GGA-PBEsol gives the (100) surface of rutile VO2 (P42/mnm) (9.1 Å film) an E_vac − EF of 5.70 eV. Experiment gives VO2 (P21/c) a work function of 4.81 eV.
MACE-MPA-0 (machine-learned potential) predicts that a (11-20)-oriented surface of ordered Ga0.5Sc0.5N (R3m) (6.6 Å thick layer) has a surface energy of 1.23 J/m².
SevenNet-0+D3(BJ) (machine-learned potential) gives Bi2Sb2S3TeSe2 (Pm) a cell volume per atom of 26.4 Å³ per atom.
r2SCAN+rVV10 predicts that a (100)-oriented surface of ordered InP0.2As0.8 (I-4) (14.3 Å thick layer) (remark: doubtful: it includes the strain energy of another functional's geometry) has a surface energy of 1.01 J/m².
HSE06@PBE gives Ge2SiN4 (P21/m) a computed direct band gap of 4.183 eV.
PET-MAD-S 1.6 (machine-learned potential) predicts that a Sn dopant on a Si site in ZnSiSb2 (R3m) (on 1 of 13 sublattice sites) has a substitutional energy of -0.49 eV.
LDA+U predicts that pyrochroite H2MnO2 (P-3m1) (remark: not the ground state) has a computed band-gap energy of 1.53 eV.
GGA-PBE gives a neutral Ga vacancy in InGaCuO4 (R3m) (28-atom cell, from the pure elements) a defect formation energy of 4.36 eV.
DFT-LDA gives a (001) film of RbF (about 11 Å thick, with Ag for the outermost Rb) a nearest-neighbor distance averaged over all atoms of 2.400 angstrom, a distance between the outermost atomic planes of 7.765 angstrom and a shortest interatomic distance between a substituted site and the remainder of the film of 2.275 angstrom.
GGA-PBEsol predicts that a Fe dopant on a Cu site in fluorite-type Al2Cu (Fm-3m) (on 1 of 8 sublattice sites) has an electronic density of states near the Fermi level (within about 0.4 eV) of 0.368 states/eV per atom, a spin polarization P close to the Fermi level of -8.59 %, a net spin magnetic moment per cell of 1.143 μB and a largest local magnetic moment (spin contribution) of 0.957 μB.
RPBE gives PdNi (P-6m2) a net magnetic moment μ of 0.56 Bohr magnetons per atom.
r²SCAN predicts that a Sb dopant on a Nb site in TaNb2C3 (P-3m1) (on 1 of 8 sublattice sites) has an electronic density of states near the Fermi level (within about 0.4 eV) of 0.293 states/eV per atom.
GGA-PBEsol predicts that a (110)-oriented surface of V2RuFe (P4/mmm) (6.2 Å thick layer) has an electronic density of states near the Fermi level (within about 0.2 eV) of 1.071 states/eV per atom and a spin polarization P close to the Fermi level of 11.66 %.
GGA-PBEsol gives neutral antisite Bi on the Sb sublattice (site 3 of 3) in BiSb3Te6 (Cm) (supercell size: 30 atoms, reference: pure elements) a defect formation energy of -0.22 eV.
HSE06@PBE predicts that the (110) surface of MgO (Fm-3m) (13.4 Å film) has a computed direct band gap of 3.729 eV. As measured, bulk MgO (Fm-3m) has a band gap of 7.83 eV.
GGA-PBEsol gives a (110)-oriented surface of Hf6Al2CN (C2/m) (12.7 Å thick layer) a nearest-neighbor distance averaged over all atoms of 2.319 angstrom, a distance between the top and bottom atomic planes of the slab of 11.56 angstrom and a minimum atomic pair distance r_min of 2.038 angstrom.